DFT results

HSE06 on r2SCAN geometries gives interstitial F at the Ga core of the 30° Shockley partial in GaAs (space group F-43m) (Burgers vector 1/6⟨112⟩, line along ⟨110⟩, glide plane (111), core structure: glide set, with its core atoms paired along the line, one defect per 16.0 Å of line) (remark: not checked against measurements) a lowest-formation-energy charge state in the dislocation core, EF at midgap of 1 e, a stable q (bulk site, EF − EV = Eg/2) of -1 e and a Fermi level above the bulk VBM at which the defect in the bulk changes between charge states +1 and -1 of 0.23 eV. HSE06 on r2SCAN geometries gives Ga-site Cr at an a-type TED in GaN (space group P63mc) (Burgers vector 1/3⟨11-20⟩, line along [0001], glide plane (1-100), core structure: 8 ring, one defect per 10.4 Å of line) (remark: not checked against measurements) a lowest-formation-energy charge state in the dislocation core, EF at midgap of 0.00 e, a stable q (bulk site, EF − EV = Eg/2) of 1 e, an ε(+1/0) − E_VBM,bulk at the core of 1.55 eV, an ε(0/-1) − E_VBM,bulk at the core of 2.57 eV, an ε(-1/-2) − E_VBM,bulk at the core of 2.67 eV and a Fermi level above the bulk VBM at which the defect in the bulk changes between charge states +1 and 0 of 2.01 eV. HSE06 on r2SCAN geometries gives Si-site Zn impurity at the 90-degree Shockley partial dislocation in Si (space group Fd-3m) (Burgers vector 1/6⟨112⟩, line along ⟨110⟩, glide plane (111), core structure: glide set, with the double-period reconstruction, one defect per 15.4 Å of line) (remark: not checked against measurements) a lowest-formation-energy charge state in the dislocation core, EF at midgap of 0.00 e, a stable q (bulk site, EF − EV = Eg/2) of -1 e, an ε(0/-1) − E_VBM,bulk at the core of 0.62 eV, an ε(-1/-2) − E_VBM,bulk at the core of 0.81 eV, a Fermi level above the bulk VBM at which the defect in the bulk changes between charge states +1 and 0 of 0.04 eV and a Fermi level above the bulk VBM at which the defect in the bulk changes between charge states 0 and -1 of 0.23 eV. HSE06 on r2SCAN geometries predicts that substitutional Ta on the Si site at the C core of the basal 30° Shockley partial dislocation in SiC (space group P63mc) (4H polytype, Burgers vector 1/3⟨1-100⟩, line along ⟨11-20⟩, glide plane (0001), core structure: glide set, with its core atoms paired along the line, one defect per 12.3 Å of line) (remark: not checked against measurements) has a lowest-formation-energy charge state in the dislocation core, EF at midgap of 1 e, a stable q (bulk site, EF − EV = Eg/2) of 1 e, an ε(+1/0) − E_VBM,bulk at the core of 1.72 eV, an ε(0/-1) − E_VBM,bulk at the core of 1.80 eV, a Fermi level above the bulk VBM at which the defect in the bulk changes between charge states +1 and 0 of 2.51 eV and a Fermi level above the bulk VBM at which the defect in the bulk changes between charge states 0 and -1 of 3.13 eV.